[MACE-MPA-0 (machine-learned potential)] trigonal Fe3Co2Ni intermetallic (P-3m1): atomic volume = 11.7 Å3/atom
[PBEsol] orthorhombic FePtPdNi intermetallic (Pmmm): net spin moment = 1.18 Bohr magnetons per atom
[PBEsol] cubic Sr2TiNbO6 (strontium titanium niobium oxide) (Fm-3m), +1.5% uniaxial deformation along [110], cell otherwise fixed: mean density of states in a window of roughly ±0.2 eV centred on EF = 0.208 states/eV per atom, E(ε) − E(0) = 2.583 meV/atom, σ_uniaxial (tensile > 0) = 4.550 GPa
[PBEsol] Bi2OSeCl2 (P-4m2): lowest ω_opt(Γ) (< 0 if imaginary) = -93.36 1/cm
[PBEsol] monoclinic In3AlN4 (indium aluminum nitride) (Pm), ε_biax = -1.5% in the (001) plane: calculated direct gap Eg,dir = 0.372 eV
[PBE] rhombohedral ScInGa2O6 (scandium indium gallium oxide) (R3), ε_biax = +1.5% in the (0001) plane: me* = 0.29 m0
[GFN1-xTB (tight binding)] trigonal WMoS4 (tungsten molybdenum sulfide) (P-3m1), ε_biax = +0.5% in the (0001) plane (remark: doubtful: it relaxed to a cell whose proportions differ from the given one's by over 8%): E(ε) − E(0) = 0.577 meV/atom, direction-averaged in-plane stress σip (positive for tension) = 1.050 GPa
[PBEsol] trigonal Cd2SSe (P3m1), ε_biax = -1.5% in the (0001) plane: calculated direct gap Eg,dir = 0.621 eV